First-principles data

ωB97M-V/SMD//B3LYP-D4 predicts that the aqueous cleavage of the Si-O bond of Si(OH)3-OB(OH)3⁻ (a cluster model of borosilicate glass) by H3PO4 with H3O⁺ (3 further explicit waters, etchant at 1 mol/L, its parts already together, an alternative to the lowest path found, associative path) (remark: this method missed its lab check) has a Gibbs energy of activation at 25 °C taken as the largest increase from the reactants or any preceding minimum of 57.1 kJ mol⁻¹. DFT-r2SCAN gives Al replacing Ti at the bcc Ta(110)/C54 TiSi2(001) coincidence interface (one solute atom per 1.18 nm², matched at 6:15 surface cells, rotated by 10.7°, Ta strained by 1.6% and 0.2%, with a the shortest axis and c the longest) (remark: this method missed its lab check; an idealized interface, with no sites tried inside the Ta; the conductor would break within itself first) a Rice-Wang strengthening energy per solute atom (positive = strengthening, negative = embrittling), solute remaining on the TiSi2 surface of -0.35 eV and a solute-induced change in the work of separation per unit area, with the solute left on the TiSi2 fracture surface of -0.05 J/m². HISS predicts that Re on Cd's site in zinc-blende CdTe (space group F-43m) (net spin 0 μB at charge +1 and 1 μB at charge 0, in a metastable form at charge 0) (remark: a lower electronic state was found; such values missed their lab check) has a relaxation energy in charge state +1, from the equilibrium geometry of charge state 0 of 0.27 eV, a Huang–Rhys factor S for relaxation in charge state +1 from the geometry of charge state 0 of 26, a ħω_eff, charge state q = +1, along the +1/0 configuration coordinate of 10 meV, a relaxation energy in charge state 0, from the equilibrium geometry of charge state +1 of 0.27 eV, a Huang–Rhys factor S for relaxation in charge state 0 from the geometry of charge state +1 of 25 and a ħω_eff, charge state q = 0, along the +1/0 configuration coordinate of 10 meV. r²SCAN with a full core hole gives an O atom (neighbours Zn at 2.04 Å (which has 5 O), In at 2.06 Å (6 O), In at 2.13 Å (6 O), Ga at 2.25 Å (5 O)) in In-Ga-Zn oxide (amorphous, 3:1:2 metal atomic ratio) (defect-free, quenched sample 7, 1 eV broadening, energy scale calibrated to ZnO's measured peak) (remark: not checked against measurements; a learned potential made the glass) a X-ray absorption cross-section σ at O K-edge peak 1 of 4 of 0.74 Mb, a cross section at the 2nd of 4 maxima in the O K-edge NEXAFS of 0.81 Mb, a σ_peak (O K-edge XAS, peak 3 of 4) of 0.92 Mb and an O K-edge XAS peak cross-section (peak 4 of 4) of 0.66 Mb. rev-vdW-DF2 gives an ordered monolayer of the amine C12H27N (R-NH2 → RNH2*, R = dodecyl) on pristine Ag(111) (5.56 molecules per nm², 2 per cell) (remark: not checked against measurements; not every molecule is bonded to the surface) an energy change per molecule on reaction of the gas with the uncoated surface (negative if energy is released) of -1.49 eV and an energy change per unit area on reaction of the gas with the uncoated surface (negative if energy is released) of -8.3 eV/nm². PBEsol ΔSCF on r²SCAN+rVV10 geometries gives an In atom (in C2H6In; bonded to 2 C, and to O and F of the surface) of reacted InMe3 (split into C2H6In (on F and O) and CH3 (on Zn)) on fluorinated hexagonal (wurtzite) ZnO(10-10) with a surface F density of 11.9 nm⁻² (coverage 0.75 per nm²) (remark: its lab check passed, but had no case like this; the surface is metastable, as it has a lower form; its calibration, in a metal, may not carry over; other products may be lower) a binding energy Eb of the indium 3d5/2 level with respect to the vacuum level of the surface without adsorbates (calibrated to one measured line) of 451.12 eV. DFT-r2SCAN predicts that a regular Si atom (as a self-trapping site) near the interface of amorphous SiO2 on amorphous InGaZnO4 (0.1 Å into the amorphous InGaZnO4 from interface 2, at a site bonded to 4 O, Fermi level at the VBM of amorphous InGaZnO4) (remark: one site in one model; not checked against measurements) has a relative formation energy at q = 0, referenced to the neutral site as built of 0.00 eV. optB88-vdW//rev-vdW-DF2 gives the reaction Ru(cymene)(tmm)* + O* → Ru(CH2C(CH)CH2)(cymene)* + OH* on Ru(0001) precovered with 7.5 O per nm² (1.59 nm² cell, cymene: p-cymene, tmm: trimethylenemethane) (remark: the same calculation in rev-vdW-DF2 missed its lab check on clean surfaces' barriers) an E_act vs. separately adsorbed reactants of 0.89 eV. DFT-r2SCAN gives a nearest-neighbor Si_In–Mg_In pair in cubic InP (space group F-43m) (charge 0, Cs symmetry, local vibrational mode: the 6th highest of 12 found about its light atoms) (remark: further local modes may be missing; may lie within the host's longitudinal optical band) a ²⁴Mg → ²⁶Mg isotope shift of the harmonic frequency (defect Mg atom substituted) of -1.8 1/cm. DD-PBE0 on HSE06 geometries predicts that a nearest-neighbor Ti_Hf–S_O pair in monoclinic HfO2 (space group P2_1/c) (charge -2, spin 1, on the O site with 3 Hf at a mean 2.08 Å, about C1 symmetry, nucleus: O with 3 Hf at 2.10 to 2.15 Å and 1 Ti at 2.22 Å, 2.22 Å from the atom with the most spin) has an a_iso(¹⁷O) of 0.99 MHz, a uniaxial hyperfine constant b of the oxygen-17 nucleus (A∥ = a + 2b) of 1.19 MHz and a Voronoi spin population of the atom of 0.045 electrons. RPBE on rescaled r²SCAN geometries gives He trapped at a vacancy of Ir in IrAl (space group Pm-3m) (remark: not checked against measurements; the real crystal is probably full of vacancies, unlike this ideal one) a log₁₀ cv for 50% He trapping at 100 °C (cv in vacancies per host atom) of -55.1, a log₁₀ cv for 50% He trapping at 400 °C (cv in vacancies per host atom) of -30.3 and a log₁₀ cv for 50% He trapping at 800 °C (cv in vacancies per host atom) of -18.9. r²SCAN+rVV10 gives wurtzite AlN with Y on 8.33% of the cation sites ((0001) film at +3% biaxial strain, one quasi-random Al44Y4N48 cell, lowest unconstrained path found for polarization reversal in 48 formula units) (remark: not checked against measurements) an energy barrier to polarisation reversal, ΔEb of 62.0 meV per formula unit. LAK on r²SCAN geometries predicts that an O atom (bonded to 4 Zn; 3.98 Å from the defect) at interstitial H (charge -1; as a hydroxyl; nearest metals Zn at 2.3 Å, Zn at 2.3 Å, Zn at 2.4 Å, Zn at 2.6 Å and Zn at 2.9 Å) in gallium zinc oxide (amorphous, 1 Ga per 5 Zn) (remark: such values missed their lab check; a learned potential made the glass; it may ionize in a larger cell; metals trap two of the electrons, and in HSE06 such forms are almost never as stable as charge +1; includes a lasting rearrangement of the glass) has a ¹⁷O C_Q of -2.10 MHz. harmonic transition-state theory on optB88-vdW//rev-vdW-DF2 predicts that the reaction Ir(MeCp)(chd)* → Ir(chd)* + (MeCp)* on Ir(211) precovered with 7.7 CO per nm² (1.82 nm² cell, chd: 1,3-cyclohexadiene) (remark: the same calculation in rev-vdW-DF2 missed its lab check on clean surfaces' barriers; an adsorbate's ring lies on the surface, and has nearly left its metal; may be too fast, as any rise to the separated fragments isn't counted) has a lg(k_fwd/s⁻¹) at 200 °C of 11.6, a lg(k_fwd/s⁻¹) at 300 °C of 11.9 and a lg(k_fwd/s⁻¹) at 400 °C of 12.1. HSE06 on r²SCAN geometries gives an O atom (bonded to 2 In and 1 Ga; 3.36 Å from the defect) at an O vacancy (charge +2; the missing O was bonded to 3 In; nearest metals In at 2.3 Å, In at 2.6 Å, Ga at 2.9 Å, In at 3.3 Å and Ga at 3.4 Å) in indium gallium oxide (amorphous, 2 In per 1 Ga) (remark: such values missed their lab check; a learned potential made the glass) a ¹⁷O C_Q of 6.19 MHz. HISS predicts that V_Ga near the HfO2/GaN(0001) interface (4.2 Å into the GaN from interface 2, the N face, (000-1), of GaN against HfO2, at a site bonded to 4 N, Fermi level at the VBM of GaN, against α-Ga) (remark: one site in one model; the defect moves or rebonds away from this site; includes a wider rearrangement of the stack; not converged with the cell's size; a hybrid's energy for a metal is a doubtful reference; not checked against measurements) has a ΔEf, charge state +4 of 2.08 eV. HISS gives N_O defect near the interface between amorphous Al2O3 and the amorphous InGaZn4O7 beneath it (2.3 Å into the amorphous Al2O3 from interface 1, at a site bonded to 4 Al, Fermi level at the VBM of amorphous InGaZn4O7, against N2 molecules and O2 molecules) (remark: one site in one model; includes a wider rearrangement of the stack; not converged with the cell's size; its depth differs with its charge; not checked against measurements) a ΔEf, charge state +2 of 1.28 eV. CCSD(T)//ωB97X-D3(BJ) gives the gas-phase conversion of W(OH)2F4 to W(OH)3F3 via protonolysis by H2O with release of HF (remark: the same calculation in ωB97M-V missed its lab check on activation energies; its basis overbinds saddles with such heavy atoms, so the barrier is probably too low) a Δ‡H at 298 K (singlet PES, referenced to separated reactants) of 43.8 kJ mol⁻¹. r²SCAN ΔSCF on r²SCAN+rVV10 geometries gives a C atom (in a molecule with no bond to the surface; bonded to 3 H and C) of intact adsorbed EtCOOH on TMS-functionalized α-cristobalite SiO2(101) with 2.4 O-TMS and 2.4 OH per nm² (coverage 0.61 per nm²) (remark: not checked against measurements; one of several forms of this termination; at best metastable, as a reacted form is lower) a core-level C 1s binding-energy shift relative to C bonded to 3 H and C in gaseous EtCOOH of -0.92 eV, an initial-state part of the C 1s shift (relative to C bonded to 3 H and C in gaseous EtCOOH) of -0.03 eV and a final-state (screening) part of the C 1s shift (relative to C bonded to 3 H and C in gaseous EtCOOH) of -0.89 eV. rev-vdW-DF2 gives the reaction Pt(acac)2(g) + 16 N2O(g) → Pt(s) + 10 CO2(g) + 7 H2(g) + 16 N2(g) (acac: acetylacetonate) (remark: this method missed its lab check, putting depositions too far uphill) a ΔE_elec of reaction of -35.65 eV, a reaction free energy ΔG(T = 200 °C, pi = 1 bar for each gas) of -48.22 eV, a reaction free energy ΔG(T = 300 °C, pi = 1 bar for each gas) of -50.40 eV and a reaction free energy ΔG(T = 400 °C, pi = 1 bar for each gas) of -52.63 eV. one-shot HSE06 on r²SCAN+rVV10 orbitals and geometries gives a free-standing rock-salt (Fm-3m) GaN(110) slab with 9 cation layers (bare) (remark: not checked against measurements) a ΔE of the parent bulk phase versus wurtzite (P63mc) of 971.7 meV per cation. r²SCAN+rVV10//rev-vdW-DF2 predicts that the reaction H2* → 2 H* on Al-terminated θ-CuAl2(001) precovered with 7.5 I per nm² (1.46 nm² cell) (remark: not checked against measurements; the surface itself rearranges; may include a further rebuilding of the surface) has an energy change of the surface reaction, each species adsorbed on its own of 0.08 eV. optB88-vdW//rev-vdW-DF2 gives the reaction Zr(CH3NCH2)(N(CH3)2)* → Zr(N(CH3)2)* + CH3NCH2* on Al-terminated D023-ZrAl3(110) (remark: this method puts whole depositions too far uphill) an energy change of the surface reaction, each species adsorbed on its own of 0.91 eV. PBE0-D3(BJ)//ωB97X-D3(BJ) gives the gas-phase conversion of GeCl2F2 to GeClF3 via protonolysis by HF with release of HCl a ΔHr(T = 298 K) of 10.4 kJ mol⁻¹.